formula  space group  system  theory  quadrupole coupling eQVzz/h of ⁶⁹Ga [MHz]  net spin on the atom (in its Voronoi cell) [electrons]
wurtzite GaN  P63mc  S on N's site next to a vacancy of Ga, charge -1, spin 1/2, about C1 symmetry, nucleus: Ga with 4 N at 1.94 to 1.95 Å, 4.73 Å from the atom with the most spin  DD-PBE0 on HSE06 geometries  -2.05  0.003